DFT results

Q: What does DFT (r2SCAN) give for La2Co3RuP4 (P-4m2)?
A: The Bader partial charge averaged over La sites is 1.53 e, the Bader partial charge averaged over Co sites is -0.03 e, the Bader partial charge averaged over Ru sites is -0.22 e and the Bader partial charge averaged over P sites is -0.69 e.